La2Pd3Zn6 (space group P-62m)
functional: PET-OMat-S (machine-learned potential)
heat of formation: -0.53 eV per atom

ordered NbAs0.375P0.625 (space group Pmm2)
functional: HSEsol
electronic DOS in a window of about ±0.4 eV centered on the Fermi energy: 0.164 states/eV per atom